Simulation summary

Task: estimate the hybrid DFT (HSE06) result for interstitial Cu in YAG (Y3Al5O12) [Ia-3d] (remark: this charge state isn't settled).
Answer: minimum Cu–O interatomic distance in charge state +3 1.80 Å, minimum Cu–O interatomic distance in charge state +2 1.80 Å, minimum Cu–O interatomic distance in charge state +1 1.78 Å and minimum Cu–O interatomic distance in charge state -1 2.00 Å